Computed values

compound & space group & system & functional & remark & result \\
\hline
isolated Co adatom at a close-packed step edge of Pd(100) & - & - & transition-state theory on PBEsol & the same calculation in r2SCAN+rVV10 missed its lab check on barriers & hopping rate per path along the step edge, at its foot, at 25 °C 1.9 s⁻¹; hopping rate per path along the step edge, at its foot, at 100 °C 620 s⁻¹; hopping rate per path along the step edge, at its foot, at 250 °C 440000 s⁻¹; hopping rate per path along the step edge, at its foot, at 400 °C 1.7e+07 s⁻¹ \\
amorphous In-Ga mixed oxide with a molar In-to-Ga ratio of 2:1 & - & In atom (neighbours O at 2.06, 2.06, 2.07 and 2.17 Å; nearest metal Ga at 3.15 Å; 2.32 Å from the defect) at an O vacancy (charge +2; the missing O was bonded to 2 In and 1 Ga; nearest metals Ga at 2.0 Å, In at 2.3 Å, In at 2.6 Å, Ga at 2.9 Å and Ga at 3.7 Å) & LAK ΔSCF on r2SCAN geometries & not checked against measurements; a learned potential made the glass; without the cell's charged background, about 0.2 eV higher per unit of positive charge & In 3d chemical shift in binding energy, referenced to the average of all In sites in the defect-free film 0.68 eV \\
F-substituted a-HfO$_2$ that started with 6.7 OH per nm², with 6.7 F per nm² replacing OH & - & recoil ejection of HfF4 from the surface, one trajectory at a recoil energy of 11.78 eV, collective outward-normal kick to HfF$_4$ including bridging ligands, 2 Hf-O and 3 F-Hf surface bonds, Hf 1.90 Å below the highest atom, 1.19 nm² cell, 0 K & r2SCAN molecular dynamics & may be off, as the trajectory didn't conserve energy well; a learned potential made the glass & maximum atomic displacement in the slab as the HfF$_4$ clears the surface 0.94 Å \\
MoOCl$_4$ on the Si-terminated tetragonal MoSi$_2$(112) surface at an initial Cl coverage of 6.5 atoms/nm² & - & A = 1.24 nm² & optB88-vdW//rev-vdW-DF2 & the same calculation in rev-vdW-DF2 missed its lab check on clean surfaces; the surface itself rearranges; the layer rearranges into a higher form than its reference, and a lower one may exist; an adsorbed state may be short-lived; may include a further rebuilding of the surface & energy of adsorption (negative = exothermic) -1.30 eV \\
the gas-phase protolysis TiCl3F + HF → TiCl2F2 + HCl & - & - & PW6B95-D3(BJ)//ωB97X-D3(BJ) & the same calculation in ωB97M-V missed its lab check on transition metals' reaction enthalpies & enthalpy change from reactants to products at 298 K -22.9 kJ mol⁻¹ \\
bare amorphous InGaZnO$_4$ substrate & - & O atom (bonded to C, and to Zn of the surface) of intact adsorbed dicobalt hexacarbonyl tert-butylacetylene, 0.86 nm⁻² coverage & HSE06 ΔSCF on r2SCAN+rVV10 geometries & not checked against measurements; one small patch, and a learned potential made the glass & core-level O 1s binding-energy shift (relative to O bonded to C in gaseous CCTBA) 0.18 eV \\
H-decorated V_N near the interface between Al$_2$SiO$_5$ and GaN(0001) & - & 1.5 Å inside GaN from interface 1, Al$_2$SiO$_5$/GaN on the (0001) Ga face & DFT-HSE06 & one site in one model; its depth differs with its charge & integrated spin density in charge state -2 0.00 Bohr magnetons; d(H–Ga), shortest bond of the H atom, q = -2 1.571 Å; Q(H) from IAO analysis, charge state -2 -0.14 e \\
IrSi & Pnma, #62 & I diffusing interstitially, kick-out geometry at rest (I replaces Si, which is ejected), at the highest saddle point of 3D diffusion, nearest neighbours 4 Ir + 4 Si, Ir and Si host atoms relaxed off their sites & DFT-r2SCAN & - & ħω_min of the three I normal modes (frozen host) 16 meV; intermediate ħω of the three localized I modes in a rigid host lattice 19 meV; highest I vibrational frequency ħω in the rigid-lattice approximation 29 meV \\